Simulation summary

* Bi2Ru4Ti3 (I4/mmm): a learned potential, on a structure that the potential relaxed and DFT didn't volume by a learned potential, on a structure that it relaxed and DFT didn't 17.29 Å³ per atom, formation energy by a learned potential, on a structure that it relaxed and DFT didn't -0.459 eV per atom, energy above rivals by a learned potential, on a structure that it relaxed and DFT didn't 60 meV per atom
* B2Ni3Ta3 (P-62m): a learned potential, on a structure that the potential relaxed and DFT didn't volume by a learned potential, on a structure that it relaxed and DFT didn't 11.96 Å³ per atom, formation energy by a learned potential, on a structure that it relaxed and DFT didn't -0.434 eV per atom, energy above rivals by a learned potential, on a structure that it relaxed and DFT didn't 168 meV per atom
* Re7ZnAl2 (P4/mmm): a learned potential, on a structure that the potential relaxed and DFT didn't volume by a learned potential, on a structure that it relaxed and DFT didn't 14.25 Å³ per atom, formation energy by a learned potential, on a structure that it relaxed and DFT didn't -0.063 eV per atom, energy above rivals by a learned potential, on a structure that it relaxed and DFT didn't 96 meV per atom